DFT results

We ran r2SCAN on hexagonal Y3Cu2In3 (space group P-62m) and found that its formation enthalpy is -0.48 eV per atom. When Sc2CuGa8 (space group P4/mmm) is calculated with r2SCAN, the formation enthalpy is -0.38 eV per atom. We ran PBEsol on enargite-type Cu3PS4 and found that its formation enthalpy is -0.33 eV per atom. When rhombohedral K3Au3Sb2 (space group R-3m) is calculated with rev-vdW-DF2, the formation enthalpy is -0.46 eV per atom. We ran r2SCANh on defect chalcopyrite HgGa2S4 (space group I-4) and found that its formation enthalpy is -0.71 eV per atom. When BaCo2Si2O7 (space group C2/c) is calculated with r2SCAN+U, the formation enthalpy is -2.61 eV per atom. When tetragonal PbSnTe2 (space group P4/mmm) is calculated with r2SCAN+rVV10, the formation enthalpy is -0.38 eV per atom. When γ-GeTe (space group Pnma) is calculated with r2SCAN+rVV10, the formation enthalpy is -0.03 eV per atom. Measurements on GeTe (R3m) find a formation enthalpy of -33.5 kJ/mol, or -0.174 eV/atom.